compound & system & theory & remark & ΔE_seg for the lowest-energy segregation site, bulk TiSi2 substitutional reference (negative = attractive) [eV] \\
\hline
tantalum substituted for titanium at the (131) twin boundary in C54-structured TiSi2 & one solute atom per 0.73 nm², with a the shortest axis and c the longest & PBEsol & not checked against measurements & 0.07 \\